PBE0-D3(BJ)/SMD//B3LYP-D4 gives CH$_{3}$C(O)OOH + SnH$_{3}$(GeH$_{3}$) → CH$_{3}$COOH + SnH$_{3}$(OGeH$_{3}$) (in water) (solutes in molecular (undissociated) form, 1 M in pure water, implicit solvation only) (remark: checked against only a few measurements) a Gibbs energy of reaction at 25 °C of -315.0 kJ/mol.